DFT results

Formula & Symmetry & Case & Functional & Electron affinity (EA) [eV] \\
\hline
Ag$_{3}$PTe$_{4}$ & Pmn2$_{1}$ & (110) facet, 11.3 Å film & r2SCAN & 4.3 \\